Within RPBE, Dion–Jacobson layered perovskite Nb₂LaCsO₇ (+2% strain applied along the [100] axis) is found to have a computed direct band gap of 1.817 eV.

Zn₃SeTe₂ (I4̄m2, #119) was studied in GW (G0W0 from PBE), where its computed direct band gap equals 1.937 eV.

Ge₃Si₅ (Cm, #8) (+3% strain applied along the [100] axis) was studied in PBE0, where its computed direct band gap equals 2.037 eV.

AlB₅N₆ (P3m1, #156) (+2% strain applied along the [11̄00] axis) was studied in GW (G0W0 from PBE), where its computed direct band gap equals 6.338 eV.